Calculated properties

SnGeO3 [R-3], at 300 K | r2SCAN+rVV10 | κL: 21 W/m·K | isotope-pure lattice thermal conductivity (LTC): 21 W/m·K | lattice contribution to the thermal conductivity with 100 nm grains: 7.9 W/m·K | lattice thermal diffusivity (D_lat): 9.8 mm²/s | volumetric specific heat at constant volume: 2.12 MJ/(m³ K) | heat-capacity-weighted relative anharmonic linewidth (% of phonon frequency): 1.1
BaCuScTe2Se [No. 63], evaluated at temperature T = 300 K | r2SCAN+rVV10 | κL: 2.4 W/m·K | isotope-pure lattice thermal conductivity (LTC): 2.5 W/m·K | lattice contribution to the thermal conductivity with 100 nm grains: 1.8 W/m·K | lattice thermal diffusivity (D_lat): 1.6 mm²/s | volumetric specific heat at constant volume: 1.49 MJ/(m³ K) | heat-capacity-weighted relative anharmonic linewidth (% of phonon frequency): 3.0
oldhamite (CaS), evaluated at temperature T = 300 K | r²SCAN | κL: 27 W/m·K | isotope-pure lattice thermal conductivity (LTC): 29 W/m·K | lattice contribution to the thermal conductivity with 100 nm grains: 17 W/m·K | lattice thermal diffusivity (D_lat): 16 mm²/s | volumetric specific heat at constant volume: 1.65 MJ/(m³ K) | heat-capacity-weighted relative anharmonic linewidth (% of phonon frequency): 0.64
SrCr4Se8 [No. 166], evaluated at temperature T = 600 K | r2SCAN+rVV10 (remark: metallic, and in good metals electrons carry most of the heat; the lattice part leaves out scattering by electrons, so may be too high) | phonon thermal conductivity along the a axis: 1.7 W/m·K | lattice thermal conductivity along the b axis: 1.7 W/m·K | κL,c: 0.54 W/m·K
Ba7Ti(BO3)6 [No. 148], evaluated at temperature T = 600 K | r²SCAN | κL: 0.82 W/m·K | isotope-pure lattice thermal conductivity (LTC): 0.82 W/m·K | lattice contribution to the thermal conductivity with 100 nm grains: 0.78 W/m·K | lattice thermal diffusivity (D_lat): 0.33 mm²/s | volumetric specific heat at constant volume: 2.45 MJ/(m³ K) | heat-capacity-weighted relative anharmonic linewidth (% of phonon frequency): 7.6
Mg2Ni3O8 [No. 12], evaluated at temperature T = 600 K | r2SCAN+U | κL: 11 W/m·K | isotope-pure lattice thermal conductivity (LTC): 11 W/m·K | lattice contribution to the thermal conductivity with 100 nm grains: 8.0 W/m·K | lattice thermal diffusivity (D_lat): 2.8 mm²/s | volumetric specific heat at constant volume: 3.88 MJ/(m³ K) | heat-capacity-weighted relative anharmonic linewidth (% of phonon frequency): 1.8
ScAlSe3 [No. 62], evaluated at temperature T = 600 K | r2SCAN+rVV10 | phonon thermal conductivity along the a axis: 2.0 W/m·K | lattice thermal conductivity along the b axis: 6.7 W/m·K | κL,c: 2.0 W/m·K
Na2ZnO2 [No. 14], evaluated at temperature T = 300 K | r²SCAN | κL: 2.9 W/m·K | isotope-pure lattice thermal conductivity (LTC): 2.9 W/m·K | lattice contribution to the thermal conductivity with 100 nm grains: 2.4 W/m·K | lattice thermal diffusivity (D_lat): 1.1 mm²/s | volumetric specific heat at constant volume: 2.75 MJ/(m³ K) | heat-capacity-weighted relative anharmonic linewidth (% of phonon frequency): 4.0
NaYbSiO4 [Pnma], at 600 K | r²SCAN | phonon thermal conductivity along the a axis: 2.4 W/m·K | lattice thermal conductivity along the b axis: 3.2 W/m·K | κL,c: 2.6 W/m·K
YbAl2S4 [Cccm], at 300 K | r²SCAN | phonon thermal conductivity along the a axis: 5.6 W/m·K | lattice thermal conductivity along the b axis: 1.6 W/m·K | κL,c: 1.6 W/m·K
Mg2NiO3 [No. 12], evaluated at temperature T = 600 K | r2SCAN+U | phonon thermal conductivity along the a axis: 12 W/m·K | lattice thermal conductivity along the b axis: 10 W/m·K | κL,c: 11 W/m·K
Ba3Se2S [No. 15], evaluated at temperature T = 600 K | r2SCAN+rVV10 | κL: 2.4 W/m·K | isotope-pure lattice thermal conductivity (LTC): 2.4 W/m·K | lattice contribution to the thermal conductivity with 100 nm grains: 1.7 W/m·K | lattice thermal diffusivity (D_lat): 2.0 mm²/s | volumetric specific heat at constant volume: 1.18 MJ/(m³ K) | heat-capacity-weighted relative anharmonic linewidth (% of phonon frequency): 4.0
PbZrO3 [P21/c], at 600 K | r²SCAN | phonon thermal conductivity along the a axis: 1.5 W/m·K | lattice thermal conductivity along the b axis: 1.9 W/m·K | κL,c: 1.7 W/m·K
CsTmCoS3 [No. 63], evaluated at temperature T = 300 K | r2SCAN+rVV10 | phonon thermal conductivity along the a axis: 4.6 W/m·K | lattice thermal conductivity along the b axis: 0.99 W/m·K | κL,c: 2.5 W/m·K
Sc3GaO6 [No. 148], evaluated at temperature T = 600 K | r²SCAN | phonon thermal conductivity along the a axis: 6.5 W/m·K | lattice thermal conductivity along the b axis: 6.5 W/m·K | κL,c: 5.9 W/m·K
Ti3GeO8 [No. 21], evaluated at temperature T = 600 K | r²SCAN | phonon thermal conductivity along the a axis: 6.4 W/m·K | lattice thermal conductivity along the b axis: 4.4 W/m·K | κL,c: 6.3 W/m·K